According to PBEsol, CaO4 (P2/m) has a formation enthalpy of -1.09 eV/atom.

According to LDA, a thin film exposing the (110) face of GaGe2Bi (approximately 8 Å thick) has a work function of 4.37 eV.

According to MS1, the neutral Cr vacancy in Cr3N2 (R-3c, no. 167) (40-atom supercell) (remark: doubtful) has a maximum atom-resolved spin moment of 1.957 μ_B.

At the PBEsol+U level, ZnCaAs (C2/m, no. 12) shows a directional harmonic mean hole mass ⟨1/mh*⟩⁻¹ of 0.685 m0.